elementary step CHCCHC_ad → 2 CHC_ad on Ru(0001) with an O precoverage of 3.9 × 10¹⁴ atoms/cm², surface cell area 1.02 nm²
functional: harmonic transition-state theory on rev-vdW-DF2
remark: this method missed its lab check on clean surfaces' barriers; the layer rearranges into a higher form than its reference, and a lower one may exist
log10(k$_1$/s⁻¹), forward step, T = 200 °C: -2.0
log10(k$_1$/s⁻¹), forward step, T = 300 °C: 0.8
log10(k$_1$/s⁻¹), forward step, T = 400 °C: 2.7
log10 of the reverse reaction rate per site in s⁻¹ at unit coverages and 300 °C: 3.7

CH$_3$CCHC(CH$_2$)O(a) → CH$_2$CCHC(CH$_2$)O(a) + H(a) on the Mo(110) facet
functional: harmonic transition-state theory on RPBE//rev-vdW-DF2
log10(k$_1$/s⁻¹), forward step, T = 200 °C: 8.2
log10(k$_1$/s⁻¹), forward step, T = 300 °C: 9.0
log10(k$_1$/s⁻¹), forward step, T = 400 °C: 9.6
log10 of the reverse reaction rate per site in s⁻¹ at unit coverages and 300 °C: 7.2

the reaction CH3CH2CH2* → CH3CHCH2* + H* on Rh(211)
functional: harmonic transition-state theory on rev-vdW-DF2
remark: this method missed its lab check on barriers
log10(k$_1$/s⁻¹), forward step, T = 200 °C: 12.6
log10(k$_1$/s⁻¹), forward step, T = 300 °C: 12.6
log10(k$_1$/s⁻¹), forward step, T = 400 °C: 12.6
log10 of the reverse reaction rate per site in s⁻¹ at unit coverages and 300 °C: 7.3

the reaction cyclo[CH(O)CH2CH2CHCHCH2CH2CH]* + O* → cyclo[CCH2CH2CHCH(O)CH2CH2CH]* + OH* on Ir(211)
functional: harmonic transition-state theory on rev-vdW-DF2
remark: this method missed its lab check on barriers; a lower path, on which other bonds change too, may exist
common logarithm of the rate constant of the forward reaction in s⁻¹ per site, at 200 °C and unit coverages: -3.8
common logarithm of the rate constant of the forward reaction in s⁻¹ per site, at 300 °C and unit coverages: -0.6
common logarithm of the rate constant of the forward reaction in s⁻¹ per site, at 400 °C and unit coverages: 1.6
log10 of the reverse reaction rate per site in s⁻¹ at unit coverages and 300 °C: -4.0